Compound; Symmetry; Theory; Average DOS within approximately ±0.2 eV of the Fermi level [states/eV per atom]; Spin polarization near the Fermi level [%]; Maximum site-projected spin moment [Bohr magnetons]
Co3 Ga1 Mg2; R3̄m, #166; r²SCAN+rVV10; 0.330; -23.38; 1.603